Calculated properties

a-HfO2 slab with 6.7 surface OH per nm², reaction [C6H6N]* + GaCl3 → Cl* + [C6H6N]GaCl2 at a full inhibitor layer of aniline (bound by aniline + OH* → C6H6N* + H2O; 4.2 per nm²), 1.19 nm² periodic slab model by optB88-vdW//r2SCAN+rVV10 (remark: not checked against measurements; in the adsorbed product the ligand only bridges to the surface; one patch of a glass that a learned potential made) => reaction energy (from the separated reactants to the adsorbed products) -1.22 eV
a-SiO2 slab with 4.1 surface OH per nm², reaction O-H* + Ta(NtBu)(NMe2)3 → O-Ta(NtBu)(NMe2)2* + HNMe2 (Ta(NtBu)(NMe2)3 = (tert-butylimido)tris(dimethylamido)tantalum) at a full inhibitor layer of (dimethylamino)trimethylsilane (bound by SiMe3(NMe2) + H* → SiC3H9* + C2H7N; 2.8 per nm²), less one molecule per cell,, 1.45 nm² periodic slab model by optB88-vdW//r2SCAN+rVV10 (remark: not checked against measurements; one patch of a glass that a learned potential made; the slab has a lower form) => reaction energy (from the separated reactants to the adsorbed products) -1.88 eV, reaction energy (from the separated reactants to the separated products) -1.08 eV
TiN (100), bare, reaction MoO2Cl2 → MoO2Cl2* (between the inhibitors) at a full inhibitor layer of 2,2,6,6-tetramethyl-3,5-heptanedione (enol) (bound by Hthd → C11H19O2* + ½ H2; 1.7 per nm²), 1.78 nm² periodic slab model by rev-vdW-DF2//r2SCAN+rVV10 (remark: not checked against measurements; its electronic state is in doubt) => reaction energy (from the separated reactants to the adsorbed products) -3.15 eV
Cu (111), bare, reaction C4H9S* + H2 → Et2S + H* at a full inhibitor layer of diethyl sulfide (bound by Et2S → C4H9S* + ½ H2; 2.7 per nm²), 1.48 nm² periodic slab model by optB88-vdW//r2SCAN+rVV10 (remark: r2SCAN+rVV10 missed its lab check on layers' densities and losses; other bonds change too) => reaction energy (from the separated reactants to the separated products) 0.03 eV, desorption energy of the gaseous product 0.90 eV
Ru (0001), bare, reaction Ru(tmm)(CO)3 → C7H5O3Ru* + H* (by C-H scission; Ru(tmm)(CO)3 = tricarbonyl(trimethylenemethane)ruthenium) at a full inhibitor layer of butanoic acid (bound by nPrCOOH → C4H7O2* + ½ H2; 6.3 per nm²), less one molecule per cell,, 1.57 nm² periodic slab model by optB88-vdW//r2SCAN+rVV10 (remark: not checked against measurements; the inhibitors move aside, over an unknown barrier) => reaction energy (from the separated reactants to the adsorbed products) 1.01 eV
W (110), bare, reaction [C2H3O2]* + WF6 → F* + [C2H3O2]WF5* at a full inhibitor layer of acetic acid (bound by AcOH → C2H3O2* + ½ H2; 7.4 per nm²), less one molecule per cell,, 1.48 nm² periodic slab model by rev-vdW-DF2//r2SCAN+rVV10 (remark: not checked against measurements) => reaction energy (from the separated reactants to the adsorbed products) 0.26 eV
0.50 ML O/Mo(110) in the (2×1) phase (3-fold hollow sites), reaction MoO2Cl2 → MoO2Cl* + Cl* at a full inhibitor layer of (dimethylamino)trimethylsilane (bound by SiMe3(NMe2) → SiC3H9* + C2H6N*; 1.1 per nm²), 1.82 nm² periodic slab model by optB88-vdW//r2SCAN+rVV10 (remark: not checked against measurements; the inhibitors move aside, over an unknown barrier) => reaction energy (from the separated reactants to the adsorbed products) -2.26 eV